Simulation summary

| Compound | Symmetry | Method | Remark | Formation energy [eV/atom] | measured |
|---|---|---|---|---|---|
| Ga4InP4Sb | R3m | DFT (LDA) | - | -0.25 | - |
| Cs2NaLi3F6 (cesium sodium lithium fluoride) | C2 | DFT (LDA) | doubtful: it includes the strain energy of another functional's geometry | -2.98 | - |
| MgSr2BaSi2O8 | P-3m1 | DFT-r2SCAN | - | -3.27 | - |
| ZnAu2SiSe4 | I-4 | DFT-r2SCAN | - | -0.30 | - |
| Al5N2PAs2 | R3m | DFT-r2SCAN | - | -0.63 | - |
| In2PSb | R3m | DFT-r2SCAN | - | -0.25 | - |
| Li2CsSbBr6 | R-3 | DFT-r2SCAN | - | -1.50 | - |
| H2GaCl5 | P1 | DFT (LDA) | - | -1.08 | - |
| SiSe2 | I4/mcm | RPA@r²SCAN | - | -0.50 | SiSe2 (phase not stated): formation enthalpy = -177.6 kJ/mol (single crystal, 298.15 K, fluorine combustion calorimetry) |
| Cd2Li2Rb2SeS3 | C2 | rMS-RPBEl | - | -1.03 | - |
| PtNiCu6 | P4/mmm | r²SCAN+rVV10 | - | -0.05 | - |
| YBa2O3F | P4/nmm | SevenNet-l3i5+D3(BJ) (machine-learned potential) | - | -3.27 | - |
| In2Y2BN5 | R-3m | DFT-PBEsol | doubtful: two programs disagree under PBEsol | -0.27 | - |
| MgAu2Al intermetallic | P4/mmm | r²SCAN+SOC | - | -0.49 | - |
| Sc3Zr | Pmm2 | PET-OMAD-S (machine-learned potential) | - | -0.01 | - |
| Ti4Ni3 intermetallic | P6/mmm | DFT-HSE06 | doubtful: it includes the strain energy of another functional's geometry | -0.25 | - |
| V5Cu intermetallic | Cmmm | DFT-HSE06 | doubtful: it includes the strain energy of another functional's geometry | 0.07 | - |
| Cd6MgTe7 (cadmium magnesium telluride) | R3m | DFT-r2SCAN | - | -0.64 | - |
| Zn5SeTe4 | Imm2 | PET-OMat-S (machine-learned potential) | - | -0.51 | - |
| MgSbS2I | C2/m | DFT-PBEsol | - | -0.84 | - |
| TiHfCSb | P-6m2 | r²SCAN-L | - | -0.76 | - |
| TiTaGe2 (titanium tantalum germanide) | Pmmm | AM05 | doubtful: it includes the strain energy of another functional's geometry | -0.35 | - |
| LaOsH6 (lanthanum osmium hydride) | R-3m | DFT-PBEsol | - | -0.27 | - |
| AgAu5Sn2 intermetallic | I4/mmm | PET-MAD-S 1.6 (machine-learned potential) | - | 0.02 | - |